{"formula": "Te₂O₃F₂", "sg": "P1̄", "case": "selenium atom occupying an oxygen lattice site (Se_O) (site 3 of 3), sublattice concentration 1/12", "xc": "GW (G0W0@r²SCAN)", "calculated widest gap near the Fermi level [eV]": 4.416, "calculated gap between filled and empty levels [eV]": 4.416}
{"formula": "Ga₃BNP₃", "sg": "Cm", "xc": "DFT-r2SCAN", "shear modulus (Hill average) [GPa]": 81.41, "Young's modulus (Hill average) [GPa]": 199.5, "Poisson's ratio (Hill average)": 0.225, "Vickers hardness (empirical estimate) [GPa]": 12.29, "longitudinal speed of sound in a polycrystal [km/s]": 7.231, "transverse speed of sound in a polycrystal [km/s]": 4.305}
{"formula": "Ga₃AlTeSe₃", "sg": "P3m1", "case": "bromine atom occupying a tellurium lattice site (Br_Te) (next to 3 Al), sublattice concentration 1/6", "xc": "r²SCAN+D3(BJ)", "remark": "doubtful: the moment doesn't fit the electron count, so bands are partly filled on this k-mesh", "net spin moment of the cell [μB]": 0.595, "largest spin moment on one atom [μB]": 0.036}
{"formula": "MgZn₃O₄", "sg": "C2/m", "case": "nickel atom occupying a zinc lattice site (Ni_Zn) (site 2 of 2), dopant: Ni, 8.33%", "xc": "PBEsol+DMFT", "largest lasting moment of a d shell in the paramagnet [μB]": 1.911, "largest instantaneous moment of a d shell [μB]": 1.936}
{"formula": "RuRhCoAl", "sg": "P3m1", "case": "(11-20) surface, 8.2 Å film", "xc": "HISS", "net moment [μB/atom]": 1.14}
{"formula": "K2NaIrH6", "sg": "Fm-3m", "xc": "HISS", "calculated band gap [eV]": 4.55}
{"formula": "Zr₄Cu₂Au₂AlGa₃", "sg": "Cmm2", "xc": "DFT (LDA)", "remark": "doubtful: it includes the strain energy of another functional's geometry", "energy of mixing from Zr4Au4AlGa3 and Zr4Cu4AlGa3 in the P-43m structure [meV/atom]": 15.26}
{"formula": "ZnInSn", "sg": "F4̄3m", "xc": "r²SCAN+rVV10", "energy of formation [eV/atom]": 0.07}
{"formula": "Sc₄InAl(112̄0) surface", "sg": "P6̄m2", "case": "film thickness 9.8 Å", "xc": "DFT-PBEsol", "work function [eV]": 3.80}
{"formula": "BaPdSiGe₂", "sg": "Fmm2", "xc": "PET-OMAD-S (machine-learned potential)", "volume [Å³/atom]": 20.5}
{"formula": "Pd4Cu3Sn2", "sg": "C2/m", "xc": "SevenNet-l3i5 (machine-learned potential)", "lowest optical phonon at the zone centre (negative if imaginary) [cm⁻¹]": 48.97}
{"formula": "Cs2MoOF5", "sg": "I4mm", "xc": "DFT-PBEsol", "elastic constant C44 [GPa]": 5.27, "largest spin moment on one atom [μB]": 0.505, "Poisson's ratio (Hill average)": 0.333, "longitudinal speed of sound in a polycrystal [km/s]": 2.292, "transverse speed of sound in a polycrystal [km/s]": 1.148, "elastic Debye temperature [K]": 139.3}
{"formula": "PbSn₄Se₅", "sg": "C2/m", "case": "neutral vacant selenium site (Va_Se) (next to 1 Pb and 5 Sn), 30-atom cell, μ_i = μ_i(pure element)", "xc": "PET-MAD-S 1.6 (machine-learned potential)", "defect formation energy [eV]": 1.98}
{"formula": "Pd₅Al₃", "sg": "Pbam", "case": "tin atom occupying a palladium lattice site (Sn_Pd) (next to 6 Al and 7 Pd), sublattice concentration 1/20", "xc": "DFT-PBEsol", "density of states within about 0.4 eV of the Fermi level [states/eV per atom]": 0.342}
{"formula": "RbAg₃Te₂", "sg": "P3̄m1", "case": "neutral vacant tellurium site (Va_Te), periodic cell with 36 atoms", "xc": "DFT-HSE06", "mean outward shift of the defect site's first shell of neighbours [Å]": 0.151, "largest shift of a host atom [Å]": 0.407}
{"formula": "MgCdZn₂Se₄", "sg": "Cm", "case": "phosphorus atom occupying a selenium lattice site (P_Se) (next to 1 Cd, 1 Mg and 2 Zn), sublattice concentration 1/16", "xc": "DFT-HSE06", "remark": "doubtful: it includes the strain energy of another functional's geometry", "substitution energy [eV]": 2.92}
{"formula": "ScInTe₃", "sg": "Cc", "case": "manganese atom occupying a scandium lattice site (Mn_Sc), sublattice concentration 1/6", "xc": "DFT-PBEsol", "remark": "doubtful: the moment doesn't fit the electron count, so bands are partly filled on this k-mesh", "calculated widest gap near the Fermi level [eV]": 0.295, "calculated gap between filled and empty levels [eV]": 0.000}
{"formula": "cubic double perovskite Sr₂AlTaO₆", "case": "sulfur atom occupying an oxygen lattice site (S_O), dopant: S, 8.33%", "xc": "r²SCAN+D3(BJ)-ATM", "calculated widest gap near the Fermi level [eV]": 3.121, "calculated gap between filled and empty levels [eV]": 3.121}
{"formula": "Ca₂Mn₂O₂SSe", "sg": "P1", "case": "neutral vacant oxygen site (Va_O) (site 2 of 2), periodic cell with 32 atoms", "xc": "DFT-PBEsol", "remark": "doubtful: it relaxed to a cell whose proportions differ from the given one's by over 8%", "net spin moment of the cell [μB]": 0.000, "largest spin moment on one atom [μB]": 3.619}
{"formula": "InGaAl₃Sb₅", "sg": "Cm", "xc": "DFT-r2SCAN", "lattice constant a [Å]": 22.96, "lattice constant b [Å]": 4.417, "lattice constant c [Å]": 6.236, "β of the conventional cell [°]": 105.7}
{"formula": "SnSO5", "sg": "C2/c", "xc": "DFT-r2SCAN", "shear modulus (Hill average) [GPa]": 30.37, "Young's modulus (Hill average) [GPa]": 79.18, "Poisson's ratio (Hill average)": 0.304, "longitudinal speed of sound in a polycrystal [km/s]": 5.092, "transverse speed of sound in a polycrystal [km/s]": 2.703, "elastic Debye temperature [K]": 380.8}
{"formula": "Al", "sg": "I4/mmm", "case": "substitutional magnesium (Mg_Al), sublattice concentration 1/36", "xc": "SevenNet-0 (machine-learned potential)", "substitution energy [eV]": 0.12}
{"formula": "Ru₂Si", "sg": "Pnma", "case": "iron atom occupying a ruthenium lattice site (Fe_Ru) (site 2 of 2), sublattice concentration 1/16", "xc": "PET-OMat-S (machine-learned potential)", "substitution energy [eV]": 0.25}
{"formula": "KLi₆BiO₆", "sg": "R3̄m", "case": "antimony atom occupying a bismuth lattice site (Sb_Bi), sublattice concentration 1/4", "xc": "DFT-r2SCAN", "lattice constant a [Å]": 8.352, "lattice constant c [Å]": 7.245, "mean distance from the doped site to its 6 nearest neighbours [Å]": 2.022, "change in volume per atom [%]": -1.533}